Calculated properties

With PBEsol, we obtain for CsTcF6 in Fm-3m, no. 225 an E_f of -2.31 eV/atom.
Calculations on InAlO3 in C2/m, no. 12 with r²SCAN+D3(BJ) yield an E_f of -2.51 eV/atom.